DFT-r2SCAN gives Mn5Si3-type pentatitanium trisilicide an average on-site harmonic force constant for titanium of 180 N/m and an average on-site harmonic force constant for silicon of 179 N/m.
DFT-r2SCAN predicts that YMg2Cu9 [P63/mmc] has an Y phonon band center of 124 cm^-1, a Mg phonon band center of 208 cm^-1 and a Cu phonon band center of 161 cm^-1.